DFT results

HfAlC2 (P4/mmm), (110) surface, 9.0 Å film by r²SCAN -> work function 4.33 eV
Hf2C (R-3m), (11-20) slab, 6.5 Å slab by r²SCAN -> work function 3.35 eV
Mg5NiZn4 (P4/mmm), (110) slab, 9.0 Å slab by WC (remark: doubtful: the cells may differ in a second way, such as a distortion that only some of them made, so their differences needn't come from the stated change) -> work function 3.41 eV
YScPt (P-62m), (10-10) slab, 6.1 Å slab by GGA-PBEsol -> work function 3.05 eV
Sr2Ag2In (C2/c), (100) surface, 10.3 Å film by MS-B86bl -> work function 2.33 eV
Hf2MoZn2 (Cmmm), (100) slab, 7.3 Å slab by r²SCAN -> work function 3.74 eV
CoCu4Al5 (C2/m), (100) surface, 10.0 Å film by r²SCAN -> work function 4.13 eV
Ti2MoAu (Fm-3m), (110) slab, 4.5 Å slab by optB88-vdW -> work function 4.62 eV
Fe2PdNi (I4/mmm), (100) slab, 9.0 Å slab by HSEsol (remark: doubtful: the cells may be in different spin or electronic states, so their differences needn't come from the stated change) -> work function 4.49 eV
LaNi9In2 (P4/mbm), (100) slab, 8.2 Å slab by r2SCAN+rVV10 -> work function 4.53 eV
AuZnGe (F-43m), (110) slab, 4.3 Å slab by HSE -> work function 4.58 eV
Ca2YGa6 (P6/mmm), (10-10) surface, 12.7 Å film by HSE -> work function 4.16 eV
BaCo2Ga5 (Immm), (010) surface, 17.2 Å film by GGA-PBEsol -> work function 3.78 eV
LaRhIn (P-62m), (10-10) slab, 19.6 Å slab by HSE -> work function 2.81 eV
ReFeP (Pnma), (010) surface, 3.7 Å film by r²SCAN (remark: doubtful) -> work function 3.73 eV
Ag4CuIn (P3m1), (11-20) slab, 7.3 Å slab by HSE12 -> work function 4.08 eV